Relaxed structures from a DFT study of atomic I adsorbed on Si-terminated NiSi2(111) precovered with 6.1 I per nm²

They can include metastable forms and reference structures, such as a clean host or a free molecule. Learned potentials proposed many of the starting structures, and made any amorphous part.

A slab (I8Ni36Si72), relaxed in rev-vdW-DF2 with the first 54 atoms held:
116
Lattice="11.5344 0 0 -5.7672 9.9891 0 0 0 27.5" pbc="T T F"
Si 0 2.22 6
Si 3.845 2.22 6
Si 7.69 2.22 6
Si -1.922 5.55 6
Si 1.922 5.55 6
Si 5.767 5.55 6
Si -3.845 8.879 6
Si 0 8.879 6
Si 3.845 8.879 6
Ni 1.922 1.11 6.785
Ni 5.767 1.11 6.785
Ni 9.612 1.11 6.785
Ni 0 4.44 6.785
Ni 3.845 4.44 6.785
Ni 7.69 4.44 6.785
Ni -1.922 7.769 6.785
Ni 1.922 7.769 6.785
Ni 5.767 7.769 6.785
Si 0 0 7.57
Si 3.845 0 7.57
Si 7.69 0 7.57
Si -1.922 3.33 7.57
Si 1.922 3.33 7.57
Si 5.767 3.33 7.57
Si -3.845 6.659 7.57
Si 0 6.659 7.57
Si 3.845 6.659 7.57
Si 1.922 1.11 9.139
Si 5.767 1.11 9.139
Si 9.612 1.11 9.139
Si 0 4.44 9.139
Si 3.845 4.44 9.139
Si 7.69 4.44 9.139
Si -1.922 7.769 9.139
Si 1.922 7.769 9.139
Si 5.767 7.769 9.139
Ni 0 0 9.924
Ni 3.845 0 9.924
Ni 7.69 0 9.924
Ni -1.922 3.33 9.924
Ni 1.922 3.33 9.924
Ni 5.767 3.33 9.924
Ni -3.845 6.659 9.924
Ni 0 6.659 9.924
Ni 3.845 6.659 9.924
Si 0 2.22 10.709
Si 3.845 2.22 10.709
Si 7.69 2.22 10.709
Si -1.922 5.55 10.709
Si 1.922 5.55 10.709
Si 5.767 5.55 10.709
Si -3.845 8.879 10.709
Si 0 8.879 10.709
Si 3.845 8.879 10.709
Si -1.896 3.315 12.296
Si 1.948 3.315 12.284
Si 5.793 3.314 12.296
Si -3.819 6.645 12.302
Si 0.026 6.644 12.296
Si 3.87 6.644 12.297
Si -5.742 9.975 12.297
Si -1.896 9.974 12.296
Si 1.951 9.973 12.3
Ni 0.031 2.206 13.034
Ni 3.869 2.206 13.033
Ni 7.718 2.202 13.036
Ni -1.894 5.533 13.041
Ni 1.95 5.53 13.034
Ni 5.792 5.532 13.04
Ni -3.817 8.866 13.04
Ni 0.03 8.864 13.036
Ni 3.873 8.863 13.039
Si 1.951 1.094 13.843
Si 5.789 1.097 13.833
Si 9.646 1.097 13.833
Si 0.029 4.423 13.843
Si 3.873 4.423 13.843
Si 7.716 4.422 13.835
Si 1.95 7.746 13.833
Si -1.894 7.755 13.835
Si 5.796 7.753 13.836
Si 0.051 2.197 15.469
Si 3.885 2.197 15.466
Si 7.737 2.192 15.499
Si -1.874 5.521 15.503
Si 1.968 5.517 15.469
Si 5.813 5.522 15.504
Si -3.798 8.854 15.504
Si 0.048 8.852 15.499
Si 3.89 8.853 15.505
Ni 1.97 1.086 16.108
Ni 5.811 1.085 16.084
Ni 9.664 1.085 16.086
Ni 0.051 4.41 16.108
Ni 3.89 4.41 16.108
Ni 7.738 4.41 16.09
Ni -1.872 7.743 16.09
Ni 1.97 7.737 16.087
Ni 5.813 7.743 16.092
Si 1.971 3.302 16.936
Si -1.876 3.298 16.97
Si 5.816 3.296 16.97
Si -3.796 6.631 16.976
Si 0.051 6.635 16.97
Si 3.889 6.635 16.969
Si -5.724 9.963 16.969
Si -1.869 9.964 16.97
Si 1.97 9.962 16.966
I 0.082 0.031 19.441
I 3.852 0.033 19.444
I -1.805 3.308 19.444
I 5.744 3.308 19.444
I -3.797 6.633 19.445
I 0.078 6.568 19.444
I 3.86 6.573 19.441
I 1.968 9.963 19.433
